r2SCAN meta-GGA run on GaTi₃N₄ (space group No. 156) finished: energy of formation = -1.6 eV per atom
r2SCAN meta-GGA run on Mo₄C (space group No. 31) finished: energy of formation = 0.0 eV per atom
r2SCAN meta-GGA run on CrSi₂ (space group No. 139) finished: energy of formation = -0.3 eV per atom [observed: CrSi2 (C40, P6222): formation enthalpy = -24 kcal/mol, or -0.347 eV/atom]
HSE06 hybrid DFT run on chalcopyrite CdSiAs₂ (space group No. 122) finished: energy of formation = -0.2 eV per atom [observed: formation enthalpy = -74.5 kJ/mol]
r2SCAN+rVV10 run on MgAl₂Se₄ (space group No. 6) finished: energy of formation = -1.1 eV per atom
rev-vdW-DF2 run on ClF₃ (space group No. 36) finished: energy of formation = -0.7 eV per atom
r2SCAN meta-GGA run on SrAlO2F (space group Cc) finished: energy of formation = -3.5 eV per atom
r2SCAN+rVV10 run on InSbO4 (space group Cmmm) finished: energy of formation = -1.8 eV per atom
r2SCAN meta-GGA run on Ag2CrCO2F6 (space group P-1) finished: energy of formation = -1.9 eV per atom
r2SCAN meta-GGA run on ScGeNbO6 (space group P21/c) finished: energy of formation = -2.8 eV per atom
r2SCAN meta-GGA run on BaTi2Se5 (space group P21/m) finished: energy of formation = -1.5 eV per atom
r2SCAN+rVV10 run on MgMn₂Rh₂P₄ (space group No. 11) finished: energy of formation = -0.6 eV per atom
r2SCAN meta-GGA run on LiMgCr6GaC3 (space group P312) finished: energy of formation = 0.1 eV per atom
r2SCAN+rVV10 run on SnSF₂ (space group No. 152) finished: energy of formation = -1.7 eV per atom
r2SCAN meta-GGA run on ScMgNi₅ (space group No. 160) finished: energy of formation = -0.3 eV per atom
r2SCAN meta-GGA run on NaReSiO₆ (space group No. 2) finished: energy of formation = -2.3 eV per atom
r2SCAN+rVV10 run on LiMo₂AsS₃ (space group No. 6) finished: energy of formation = -0.9 eV per atom
r2SCAN+U run on SrMnO₂(SO₄) (space group No. 2) finished: energy of formation = -2.2 eV per atom
r2SCAN meta-GGA run on YNi₂Au₃ (space group No. 8) finished: energy of formation = -0.5 eV per atom
r2SCAN meta-GGA run on Ni₃Mo₂N₄ (space group No. 2) finished: energy of formation = -0.2 eV per atom
r2SCAN meta-GGA run on AuGe₂BO₆ (space group No. 1) finished: energy of formation = -1.7 eV per atom
r2SCAN meta-GGA run on Ag2AlSn3Ge3 (space group Cmcm) finished: energy of formation = 0.0 eV per atom
r2SCAN+U run on Li₂FeO₃ (space group No. 15) finished: energy of formation = -1.9 eV per atom
r2SCAN meta-GGA run on Y₂ScO₃N (space group No. 160) finished: energy of formation = -3.3 eV per atom